Computed values

## isolated neutral He–Nb atom pair, most stable electronic state found within the spin-unrestricted approach
scalar-relativistic r²SCAN results
expectation value of S² (2.2 Å apart): 8.75

## isolated neutral Si–Co atom pair, most stable electronic state found within the spin-unrestricted approach
scalar-relativistic r²SCAN results
expectation value of S² (1.8 Å apart): 1.08
expectation value of S² (2 Å apart): 1.49

## an isolated pair of neutral Na and Sc atoms, lowest electronic state found, spin-unrestricted
scalar-relativistic r²SCAN results
expectation value of S² (1.5 Å apart): 2.02
expectation value of S² (1.6 Å apart): 2.04
expectation value of S² (1.8 Å apart): 2.07
expectation value of S² (2 Å apart): 2.10
expectation value of S² (2.2 Å apart): 2.13
expectation value of S² (2.4 Å apart): 2.15

## system of two uncharged B atoms in free space, most stable electronic state found within the spin-unrestricted approach
scalar-relativistic r²SCAN results
expectation value of S² (0.05 Å apart): 0.00
expectation value of S² (0.07 Å apart): 0.00
expectation value of S² (0.1 Å apart): 0.00
expectation value of S² (0.125 Å apart): 0.00
expectation value of S² (0.15 Å apart): 0.00
expectation value of S² (0.2 Å apart): 0.00

## isolated neutral Rb–Cs atom pair, most stable electronic state found within the spin-unrestricted approach
scalar-relativistic r²SCAN results
expectation value of S² (0.8 Å apart): 0.00
expectation value of S² (0.9 Å apart): 0.00
expectation value of S² (1 Å apart): 0.00
expectation value of S² (1.1 Å apart): 0.41
expectation value of S² (1.2 Å apart): 2.01
expectation value of S² (1.3 Å apart): 1.00

## isolated neutral Si–Pt atom pair, most stable electronic state found within the spin-unrestricted approach
scalar-relativistic r²SCAN results
expectation value of S² (0.25 Å apart): 2.01
expectation value of S² (0.3 Å apart): 2.01
expectation value of S² (0.35 Å apart): 2.01
expectation value of S² (0.4 Å apart): 2.01
expectation value of S² (0.45 Å apart): 2.01
expectation value of S² (0.5 Å apart): 2.01

## isolated neutral P–Ca atom pair, most stable electronic state found within the spin-unrestricted approach
scalar-relativistic r²SCAN results
expectation value of S² (0.15 Å apart): 3.75
expectation value of S² (0.2 Å apart): 3.75
expectation value of S² (0.25 Å apart): 3.75
expectation value of S² (0.3 Å apart): 3.75
expectation value of S² (0.35 Å apart): 0.75
expectation value of S² (0.4 Å apart): 0.75

## an isolated pair of neutral Fe and Cs atoms, lowest electronic state found, spin-unrestricted
scalar-relativistic r²SCAN results
expectation value of S² (1.3 Å apart): 0.75
expectation value of S² (1.4 Å apart): 0.75
expectation value of S² (1.5 Å apart): 0.76
expectation value of S² (1.6 Å apart): 0.77
expectation value of S² (1.8 Å apart): 0.92
expectation value of S² (2 Å apart): 3.88